Calculated properties

HSE06 predicts that PtCoRuTa in P2/m has a V/N of 14 Å^3/atom.
HSE06 gives WSi₃C₄ in Amm2 (ε_biax = -1.5% in the (001) plane) a V/N of 11 Å^3/atom.
vdW-DF3-opt1 predicts that Bi₂LaO₄Br in P4/mmm has a V/N of 18 Å^3/atom.
MS0 gives AlScN₂ in P4̄m2 (pressurized to 8 GPa) a V/N of 12 Å^3/atom.